* 4H-SiC (P63mc), Ga on Si's site next to interstitial O, 4H polytype, charge 0, spin 1/2, on the quasi-cubic site of Si, about Cs symmetry, nucleus: C with 3 Si at 1.86 to 1.88 Å and 1 Ga at 1.96 Å, 3.11 Å from the atom with the most spin: hybrid DFT (HSE06) A(¹³C) principal value (smallest in magnitude) 23.2 MHz, intermediate-magnitude principal value of the ¹³C hyperfine tensor 23.4 MHz, ¹³C hyperfine tensor eigenvalue with the largest absolute value 38.0 MHz, core-polarization contribution to the ¹³C isotropic hyperfine coupling constant -4.79 MHz